Computed values

DFT (PBEsol) gives the (101̄0) face of Ti₃Nb₃GeSi₂ (P6̄2m) (17.7 Å thick film) a density of states within about 0.2 eV of the Fermi level of 0.725 states/eV per atom.

r2SCAN+SOC gives the (112̄0) face of HfTa₂NbN₄ (P3m1) (7.5 Å thick film) a density of states within about 0.2 eV of the Fermi level of 0.493 states/eV per atom.

r2SCAN+D3(BJ) predicts that the (001) face of CaLa₂Zn (Immm) (12.3 Å thick film) has a density of states within about 0.2 eV of the Fermi level of 1.262 states/eV per atom.

v2-sregTM predicts that the (100) surface of Sc2NiCu6 (C2/m) (10.9 Å film) has a density of states within about 0.2 eV of the Fermi level of 0.508 states/eV per atom.

HSE06 hybrid DFT predicts that the (110) face of ordered Ga₀.₇Al₀.₃ (C2/m) (11.5 Å thick film) has a density of states within about 0.2 eV of the Fermi level of 0.306 states/eV per atom.

r2SCAN meta-GGA gives the (110) face of ordered Hf₀.₅Zr₁.₅Pd (P4mm) (4.7 Å thick film) a density of states within about 0.2 eV of the Fermi level of 1.046 states/eV per atom.

WC predicts that Nb₂Ru₃Al (P4/mmm) has a density of states within about 0.2 eV of the Fermi level of 0.864 states/eV per atom.

r2SCAN meta-GGA predicts that VWFe₂ (P4/mmm) has a density of states within about 0.2 eV of the Fermi level of 0.437 states/eV per atom and a mean Fermi velocity of 3.998 10⁵ m/s.

HSE06 hybrid DFT predicts that the (101̄0) face of Y₂ZrZn₃ (P3̄m1) (4.2 Å thick film) has a density of states within about 0.2 eV of the Fermi level of 0.968 states/eV per atom.

DFT (PBEsol) predicts that a slab cut parallel to the (110) plane of GaSnBi (thickness: approx. 12 Å) (remark: doubtful) has a density of states within about 0.2 eV of the Fermi level of 0.436 states/eV per atom.

r2SCAN+SOC gives ZrAu3 (Pmmn) a density of states within about 0.2 eV of the Fermi level of 0.452 states/eV per atom.

r2SCAN+D3(BJ) gives the (11-20) surface of Hf4C2SiGe (P-6m2) (6.5 Å film) (remark: doubtful: this method may have relaxed the cell to another structure than the given one) a density of states within about 0.2 eV of the Fermi level of 0.511 states/eV per atom.

BLYP gives the (100) face of Ca₂Cu₂Ga (Immm) (8.5 Å thick film) (remark: doubtful) a density of states within about 0.2 eV of the Fermi level of 0.518 states/eV per atom.

r2SCAN+rVV10 gives the (110) face of Zr₅Ru₄Ni (P4/mmm) (6.8 Å thick film) a density of states within about 0.2 eV of the Fermi level of 0.709 states/eV per atom.

r2SCAN+SOC gives the (112̄0) face of SrIn₅ (P6/mmm) (10.3 Å thick film) (remark: doubtful) a density of states within about 0.2 eV of the Fermi level of 0.467 states/eV per atom.

r2SCAN+SOC gives TaPd₃ (P6₃/mmc) a density of states within about 0.2 eV of the Fermi level of 0.461 states/eV per atom.